Computed values

r2SCAN predicts that a magnesium-for-silicon substitution in SiO2 (No. 182) (25% Mg doping) has a lattice parameter along the a axis of 5.191 Å, a c-axis lattice parameter of 9.359 Å, an avg. dopant–NN distance (4 neighbors) of 1.918 Å and a volume change per atom of 16.08 %. r2SCAN+D3(BJ) predicts that a bromine-for-sulfur substitution in Pt2SSeTe2 (No. 164) (1/6 substitution) has a lattice parameter along the a axis of 3.872 Å, a c-axis lattice parameter of 20.45 Å, an avg. dopant–NN distance (3 neighbors) of 2.788 Å and a volume change per atom of 2.369 %. r2SCAN predicts that the Sr-La-Ag compound SrLaAg10 (No. 47) has a lattice parameter along the a axis of 4.624 Å, a unit-cell parameter b of 5.669 Å and a c-axis lattice parameter of 9.806 Å. r2SCAN predicts that Si substituting for Pt in NiAs-type PtSn (P63/mmc) (1 in 16) has a lattice parameter along the a axis of 4.156 Å, a c-axis lattice parameter of 5.454 Å, an avg. dopant–NN distance (8 neighbors) of 2.758 Å and a volume change per atom of 0.526 %. r2SCAN predicts that a phosphorus-for-lead substitution (6-fold site) in minium (Pb3O4) (1/12 substitution) has a lattice parameter along the a axis of 8.743 Å, a c-axis lattice parameter of 6.525 Å, an avg. dopant–NN distance (6 neighbors) of 1.745 Å and a volume change per atom of -5.101 %. r2SCAN predicts that a nickel-for-palladium substitution (12-fold site) in palladium mercury arsenide (Pd5HgAs) (No. 123) (1/20 substitution) has a lattice parameter along the a axis of 4.007 Å, a c-axis lattice parameter of 7.048 Å, an avg. dopant–NN distance (12 neighbors) of 2.827 Å and a volume change per atom of -0.836 %. r2SCAN gives a selenium-for-copper substitution (site 2 of 2) in kesterite ZnCu2GeS4 (1/8 substitution) a lattice parameter along the a axis of 5.368 Å, a c-axis lattice parameter of 10.57 Å and a volume change per atom of 2.746 %. r2SCAN gives a lithium-for-germanium substitution in titanium germanide (Ti5Ge3) (No. 193) (16.7% Li doping) a lattice parameter along the a axis of 7.541 Å, a c-axis lattice parameter of 5.209 Å, an avg. dopant–NN distance (11 neighbors) of 2.762 Å and a volume change per atom of 0.043 %.